| compound | case | method | remark | result |
|---|---|---|---|---|
| clean W(110) | reaction Hf(NMe2)4 → C8H23HfN4* + H* (by C-H scission; Hf(NMe2)4 = tetrakis(dimethylamido)hafnium) at a full inhibitor layer of 1,2,4-triazole (bound by triazole → C2H3N3*; 2.7 per nm²), 1.48 nm² supercell, gas pressure 10 Pa | transition-state theory on r2SCAN+rVV10 | not checked against measurements; with estimated vibrations | Arrhenius activation energy of the reaction from the adsorbed state (250 °C) 0.27 eV; log10 of the prefactor of the reaction from the adsorbed state in s⁻¹ (250 °C) 13.1; log10 of the rate constant of the reaction from the adsorbed state in s⁻¹ (250 °C) 10.5; log10 of the reverse rate constant in s⁻¹ (250 °C) 7.1; log10 of the reaction probability per collision (250 °C) -0.2 |
| CoCp(CO)2 adsorbed on bare Ir(111) | undissociated, 0.98 molecules/nm² | r2SCAN+rVV10 | this method missed its lab check; partly dissociated, with a bond stretched by over 18%; at best metastable, as a reacted form is lower in r2SCAN+rVV10 | adsorption energy (negative if bound) -2.91 eV |
| Sc-doped rutile TiO₂ with 4 Sc replacing Ti and 2 O vacancies per 8 formula units | lowest-energy config. found, stress = 0, SG P1, ideal rutile axes, a ≤ b | DFT-PBEsol | not checked against measurements; the rutile cell is probably only metastable | lattice constant a 4.274 Å; lattice constant b 4.899 Å; lattice constant c 3.149 Å; volume per formula unit 32.88 Å³; largest deviation of a cell angle from 90° 3.5 degrees |
| gas-phase reaction BH3(py) → BH3 + pyridine | py: pyridine | PBE0-D3(BJ) | this method missed its lab check | bond dissociation enthalpy at 298 K 152.2 kJ/mol; reaction entropy at 298 K and 1 bar 139 J/(mol K) |
| clean Pt(111) | reaction Hf(NMe2)4 → C8H23HfN4* + H* (by C-H scission; Hf(NMe2)4 = tetrakis(dimethylamido)hafnium) at a full inhibitor layer of bis(dimethylamino)dimethylsilane (bound by SiMe2(NMe2)2 → SiC6H17N2* + ½ H2; 1.2 per nm²), 1.67 nm² of surface per supercell | r2SCAN+rVV10 | not checked against measurements; other bonds change too | reaction energy (from the separated reactants to the adsorbed products) -1.83 eV |
| gas-phase reaction HfCp2(NMe2)2 → HfCp2(NMe2) + NMe2 | - | a collision-limit estimate on PBE0-D3(BJ) | not checked against measurements | log10 of an upper bound on the high-pressure rate constant in s⁻¹ (200 °C) -12.1; log10 of an upper bound on the high-pressure rate constant in s⁻¹ (300 °C) -6.5; log10 of an upper bound on the high-pressure rate constant in s⁻¹ (400 °C) -2.6 |
| gallium(III) nitride | Be_{Ga}, defects of charge -1 at 1×10²⁰ cm⁻³, no scattering by free electrons or holes, mean over crystal directions | HSE06 (partly with r2SCAN force constants) + T-matrix and Boltzmann transport | the same calculation in r2SCAN missed its lab check on dopants that give free carriers | lattice thermal conductivity at 300 K (with only the defect's mass change) 168 W/(m K) |
| Pca2_1 Hf₀.₅Zr₀.₅O₂(001) ferroelectric capacitor with Si-terminated MoSi₂(001) electrodes under short-circuit boundary conditions | 8 cation planes thick, ordered alloy, tetragonal MoSi2 strained to fit the film, abrupt single-domain model, polarization counted from cubic fluorite, polarized from bottom to top, with one O moved from the film's outermost layer into the electrode at the bottom interface, one per 53 Å², neutral cell | PBEsol on r2SCAN+rVV10 geometries | not checked against measurements; an unfinished lab check has two electrodes in the wrong order | energy to move that O into the electrode 3.41 eV |